DFT-HSE06 run on 2H-aluminum nitride, Mo-for-Al substitution (Mo(Al)), spin-polarized, total moment 4 μB at charge state -1 and 5 μB at charge state -2 (remark: such barriers missed their lab check, and real ones can be far lower) finished: classical capture barrier from the configuration-coordinate curves (electron capture at charge -1) = 0.04 eV, Marcus capture barrier (electron capture at charge -1) = 0.04 eV
optB88-vdW//rev-vdW-DF2 run on Ir(CH2CHCH2)(CO)3* dissociation to Ir(CH2CHCH)(CO)3* + H* at the (111) surface of iridium (remark: the same calculation in rev-vdW-DF2 missed its lab check; a bond is so stretched that an adsorbate may be little more than its pieces; a ligand is bound by another atom than usual; the barrier may be far too high, as the path may not begin at the reactant's lowest pose; it probably has a faster way to split) finished: activation barrier from the adsorbed reactant = 0.77 eV
optB88-vdW//rev-vdW-DF2 run on WOF4 adsorbate on a tetragonal WSi2(112) slab with Si termination and a pre-existing Si adlayer of 14.5 atoms/nm², simulation cell of 1.24 nm² in the surface plane (remark: the same calculation in rev-vdW-DF2 missed its lab check on clean surfaces; an adsorbed state may be short-lived; the search may have missed a lower arrangement of the layer) finished: adsorption energy (negative if bound) = -0.83 eV, change in adsorption energy from the clean surface (positive if weaker) = -0.14 eV
r²SCAN+rVV10 run on InF3(01-12), reaction In* + 3 F* + DME(g) → In vacancy + InF3(DME)(g) (DME = 1,2-dimethoxyethane) at a top In atom (originally bonded to 6 F), 1.17 nm² cell (remark: not checked against measurements) finished: overall reaction energy per atom removed = 3.28 eV